r2SCAN predicts that Lu3C2 [P-3m1] has an out-of-plane (c-axis) ρλ product of 158.7 10⁻¹⁶ Ω m².
rVV10 predicts that Ga<sub>2</sub>Ge<sub>2</sub>Se<sub>5</sub> [R3m, no. 160] has an atomic volume of 24 Å3/atom.
LDA gives GaBP2 [R3m] (+1% biaxial strain in the (10-10) plane) an atomic volume of 16 Å3/atom.
PBEsol predicts that Ca2AuP [Fm-3m] has an E<sub>form</sub> of -0.9 eV/atom.
PBEsol gives GaInSe<sub>3</sub> [Cc, no. 9] an atomic volume of 27 Å3/atom.
LDA predicts that AgAlSe<sub>2</sub>SiTe<sub>2</sub> [C2, no. 5] has a mixing energy relative to AgAlSiTe<sub>4</sub> and AgAlSiSe<sub>4</sub> in the I-4 structure of 13.84 meV/atom and a hole eff. mass (directional harmonic avg.) of 0.273 m_e.
HSE06 gives AgAlF<sub>6</sub>Rb [C2, no. 5] an atomic volume of 17 Å3/atom.
SevenNet-l3i5 (machine-learned potential) gives Cr<sub>3</sub>Ru [Immm, no. 71] a min. optical phonon freq. at Γ (imag. as negative) of 102.0 cm⁻¹.